DFT results

r2SCAN+rVV10 run on tetragonal K2SeCl4 (space group I4/mmm) finished: mean Bader charge (K) = 0.87 e, mean Bader charge (Se) = 0.59 e, mean Bader charge (Cl) = -0.58 e
r²SCAN run on tetragonal Sr2Au3InGe4 (space group P-4m2) finished: mean Bader charge (Sr) = 1.44 e, mean Bader charge (Au) = -0.94 e, mean Bader charge (In) = 0.38 e, mean Bader charge (Ge) = -0.11 e
r²SCAN run on Sr4Ir2Ga3 (space group C2/m) finished: mean Bader charge (Sr) = 1.20 e, mean Bader charge (Ir) = -1.66 e, mean Bader charge (Ga) = -0.49 e
r2SCAN+rVV10 run on tetragonal Y5Bi4S (space group I4/m) finished: mean Bader charge (Y) = 1.71 e, mean Bader charge (Bi) = -1.74 e, mean Bader charge (S) = -1.59 e